Within r2SCAN+rVV10, a surface Ru atom (bonded to 9 Ru, and to O and C of the adsorbate; level with the adsorbate-free surface's top heavy atom; one of 3 alike) beside intact adsorbed W(CO)6 on uncovered (0001) face of ruthenium (coverage 0.99 per nm²) (remark: at best metastable, as a reacted form is lower) is found to have a Ru-Ru bond length (min) of 2.57 Å, a d_max(Ru–Ru) of 2.76 Å, a Ru–O bond length to the adsorbate of 2.20 Å and a Ru–C bond length to the adsorbate of 2.28 Å.